Simulation summary

Calculations on Y₆AlGaSe₄ (#12) ((001) plane strained biaxially by +0.5%) with DFT-LDA yield a density of states N(E) averaged over approximately EF ± 0.4 eV of 0.301 states/eV per atom.

With r2SCAN+D3(BJ), we obtain for CsTiO6Br (P312) (on the lattice of CsTiO6I) (remark: without LO-TO splitting) a top zone-centre optical mode of 662 1/cm.